First-principles data

Formula	Symmetry	System	Method	Remark	Result
β-gallia	-	Hᵢ-N_O associate, O site type: 3 × Ga at mean 1.87 Å, spin polarization 1 μB at q = +1 and 0 μB at q = 0, metastable minimum used for q = +1	DFT-HSE06	one charge is never the lowest (negative U)	mass-weighted displacement ΔQ between the charge states (+1/0) 3.04 amu^½ Å; largest displacement of an atom between the charge states (+1/0) 0.20 Å
cubic yttrium(III) oxide	Ia-3	Bi_Y, charge -1, spin 1/2, on the Y site with 6 O at a mean 2.28 Å, about C3 symmetry, nucleus: Y with 6 O at 2.19 to 2.38 Å, 3.56 Å from the atom with the most spin, mean of 3 alike	PBEsol on HSE06 geometries	this charge is never the stable one	net spin on the atom (in its Voronoi cell) 0.002 electrons
amorphous phase of In-Ga-Zn-O with 5:1:3 cation stoichiometry	-	O atom (bonded to 2 In and 2 Zn; 3.38 Å from the defect) at an O vacancy (charge 0; the missing O was bonded to 4 In; nearest metals In at 1.8 Å, In at 1.9 Å, In at 1.9 Å, In at 3.6 Å and In at 3.7 Å)	DFT-r2SCAN	such values missed their lab check; a learned potential made the glass; the sign means little, as η is near 1	quadrupole coupling C_Q of ¹⁷O -1.33 MHz; field-gradient asymmetry η 0.93
aluminium nitride	-	V_Al-S_N associate, charge 0, spin 1, about Cs symmetry, nucleus: Al with 4 N at 1.87 to 1.89 Å, 1.88 Å from the atom with the most spin, mean of 2 alike	DFT-HSE06	the isotropic part lacks core polarization	principal ²⁷Al hyperfine value (smallest in size) -12.8 MHz; principal ²⁷Al hyperfine value (middle in size) -14.6 MHz; principal ²⁷Al hyperfine value (largest in size) -15.0 MHz
H interstitial defect in the vicinity of the orthorhombic HfO₂(100)/a-SiO₂ interface	-	6.4 Å into the amorphous SiO2 from interface 1, bonded to 1 O at charge +1, bonded to 1 Si at charge -1, Fermi level at the VBM of orthorhombic HfO2, against H2 molecules	HISS	one site in one model; not checked against measurements	formation energy (charge +1) -3.07 eV
amorphous phase of In-Ga-Zn-O with 4:1:1 cation stoichiometry	-	O atom (bonded to 3 In; to 4 In without the defect; 3.28 Å from the defect) at interstitial H (charge -1; as a hydroxyl; nearest metals Zn at 2.4 Å, In at 2.5 Å, Zn at 2.7 Å, In at 2.8 Å and In at 3.0 Å)	HSE06 on r²SCAN geometries	such values missed their lab check; a learned potential made the glass; it may ionize in a larger cell; metals trap two of the electrons, and in HSE06 such forms are almost never as stable as charge +1; the sign means little, as η is near 1	quadrupole coupling C_Q of ¹⁷O 4.06 MHz
ZrSiO4	I41/amd	Al on Si's site next to Y on Zr's site, charge -1, spin 1/2, about Cs symmetry, nucleus: Al with 4 O at 1.70 to 1.80 Å, part of the defect, 1.8 Å from the atom with the most spin	DFT-HSE06	the isotropic part lacks core polarization	principal ²⁷Al hyperfine value (smallest in size) -20.2 MHz; principal ²⁷Al hyperfine value (middle in size) -24.2 MHz; principal ²⁷Al hyperfine value (largest in size) -25.0 MHz
interstitial Ir atom in organosilicate glass (SiCOH) with a single methyl group per Si	-	most stable site in each amorphous cell, cell-averaged	r²SCAN+rVV10 on r²SCAN geometries	not checked against measurements; the glass is a bond-switching model	transition level above valence band (+1/0) 2.41 eV; transition level above valence band (0/-1) 3.66 eV
tetragonal rutile tin(IV) oxide	-	Zn_Sn-N_O associate, charge -2, spin 1/2, about C2v symmetry, nucleus: Zn with 1 N at 2.06 Å and 5 O at 2.06 to 2.14 Å, part of the defect, 2.06 Å from the atom with the most spin	DFT-HSE06	the isotropic part lacks core polarization	principal ⁶⁷Zn hyperfine value (smallest in size) -17.7 MHz; principal ⁶⁷Zn hyperfine value (middle in size) -18.4 MHz; principal ⁶⁷Zn hyperfine value (largest in size) -20.2 MHz
β-trisilicon tetranitride	-	Hᵢ-Ti_Si associate, energetically preferred configuration in each charge state	DD-r²SCAN	not checked against measurements	lowest principal value of the elastic dipole (positive if it expands the crystal) (charge -1, Fermi level at the valence band top) 9.3 eV; middle principal value of the elastic dipole (positive if it expands the crystal) (charge -1, Fermi level at the valence band top) 17.0 eV; highest principal value of the elastic dipole (positive if it expands the crystal) (charge -1, Fermi level at the valence band top) 22.5 eV
V_Si near the interface of SiO₂ on the polar faces of 4H-SiC, model 3	-	interface 1 between SiO₂ and the Si face, (0001), of 4H-SiC, site 0.6 Å into the 4H-SiC, bonded to 3 C and 1 O	DFT-HSE06	one site in one model; the defect moves or rebonds away from this site; this method missed its lab check	isotropic C-13 hyperfine coupling of the atom with the most spin (charge state 0) 220.1 MHz
zirconium disilicide	Cmcm	freestanding 0.84 nm thick membrane with (110) surface orientation, made, 14 atomic layers, symmetric Si termination, as-cut d12 = 0.37 Å to the subsurface Si layer, T = 300 K, I ∥ [1-10]	PBEsol on rescaled r²SCAN geometries	not checked against measurements	ballistic conductance per width 2.93 G₀/nm; ballistic conductance per cross-sectional area 0.274 ×10¹⁵ S/m²; ratio to the bulk's ballistic conductance per area 1.13; ratio to the bulk's conductivity (at the same constant relaxation time) 0.606
reaction AlH2(iPr-amd)* → AlH2* + iPr-amd* on Al/Cu-terminated θ-CuAl2(101)	-	iPr-amd: N,N'-diisopropylacetamidinate	harmonic transition-state theory on RPBE//rev-vdW-DF2	the reactant is unbound in this method, so this means little	log10 of the forward rate constant in s⁻¹ (200 °C) 0.0; log10 of the forward rate constant in s⁻¹ (300 °C) 2.1; log10 of the forward rate constant in s⁻¹ (400 °C) 3.6
F occupying the oxygen site in amorphous 3:1:2 In-Ga-Zn oxide	-	at the position of a host O atom formerly bound to In (2.07 Å), In (2.13 Å) and In (2.15 Å)	DFT-HSE06	a learned potential made the glass; not checked against measurements; one site in one model; includes a lasting rearrangement of the glass	Fermi level, counted upwards from the conduction band minimum, at which the ion takes two electrons and parts into a neutral O vacancy and a distant ion (charge +1) 0.97 eV
HBr/α-MoO₃(010) adsorption system (5.4 molecules nm⁻², initially clean surface)	-	1.29 nm² surface cell	r²SCAN+rVV10	a rebuilt layer, which a real surface needn't reach; the slab may be too thin	highest occupied level of the slab's upper half (relative to vacuum) -7.73 eV; lowest unoccupied level of the slab's upper half (relative to vacuum) -6.32 eV
amorphous phase of In-Ga-Zn-O with 1:3:6 cation stoichiometry	-	Ga atom (bonded to 4 O; 3.32 Å from the defect) at an O vacancy holding one H (charge -1; as H on metal; the missing O was bonded to 1 Ga and 3 Zn; nearest metals Zn at 1.5 Å, Ga at 1.7 Å, Zn at 2.0 Å, Zn at 2.3 Å and Ga at 3.4 Å)	DFT-r2SCAN	such values missed their lab check; a learned potential made the glass; metals trap two of the electrons, and in HSE06 such forms are almost never as stable as charge +1	quadrupole coupling C_Q of ⁷¹Ga -12.3 MHz; field-gradient asymmetry η 0.53